CrCo2Ir (Cmcm) by r2SCAN meta-GGA => average QTAIM atomic volume of Cr 9.5 Å^3, average QTAIM atomic volume of Co 10.8 Å^3, average QTAIM atomic volume of Ir 17.6 Å^3
BaPdGa2Ge (I4mm) by r2SCAN meta-GGA => average QTAIM atomic volume of Ba 25.1 Å^3, average QTAIM atomic volume of Pd 23.1 Å^3, average QTAIM atomic volume of Ga 18.3 Å^3, average QTAIM atomic volume of Ge 24.3 Å^3
Li6H4O (Cmcm) by r2SCAN meta-GGA => average QTAIM atomic volume of Li 3.3 Å^3, average QTAIM atomic volume of O 18.6 Å^3, average QTAIM atomic volume of H 13.0 Å^3
CsRuBr6 (F-43m) by r2SCAN+rVV10 => average QTAIM atomic volume of Cs 34.6 Å^3, average QTAIM atomic volume of Ru 13.6 Å^3, average QTAIM atomic volume of Br 35.9 Å^3
Cu3Au4Ga (Pmma) by r2SCAN meta-GGA => average QTAIM atomic volume of Cu 11.1 Å^3, average QTAIM atomic volume of Au 18.6 Å^3, average QTAIM atomic volume of Ga 11.8 Å^3
SrMn(SeO4)2 (R-3) by r2SCAN+U => average QTAIM atomic volume of Sr 17.7 Å^3, average QTAIM atomic volume of Mn 10.0 Å^3, average QTAIM atomic volume of Se 8.1 Å^3, average QTAIM atomic volume of O 14.4 Å^3
yttrium palladium bismuthide (YPdBi) (P63mc) by r2SCAN meta-GGA => average QTAIM atomic volume of Y 16.6 Å^3, average QTAIM atomic volume of Pd 23.9 Å^3, average QTAIM atomic volume of Bi 31.4 Å^3
MgPtCuAu (Pmmm) by r2SCAN meta-GGA => average QTAIM atomic volume of Mg 5.1 Å^3, average QTAIM atomic volume of Pt 21.4 Å^3, average QTAIM atomic volume of Cu 12.3 Å^3, average QTAIM atomic volume of Au 20.7 Å^3